Computed values

r2SCAN+U gives the rubidium vanadium fluoride RbVF4 (C2/c) a magnetic moment per atom of 0.33 Bohr magnetons per atom.
r2SCAN+U shifted to the HSE06 gap gives Zn3V2Si4O14 (C2/c) a zero-frequency electronic refractive index of 1.80, an optical permittivity ε_opt of 3.25, a refractive index n (λ = 589 nm) of 1.85, a Δn(λ → ∞) of 0.091, a birefringence Δn at 589 nm of 0.135 and an Abbe number of 18.